PBE0 gives Mg on Zr's site next to Ti on Zr's site in monoclinic ZrO2 (P21/c) (remark: the host may rearrange around Mg_Zr–Ti_Zr(+2); the host may rearrange around Mg_Zr(+1)) a pairing energy for (Mg_{Zr}–Ti_{Zr})•• formed from Mg_{Zr}• + Ti_{Zr}• (positive means attraction) of -0.22 eV.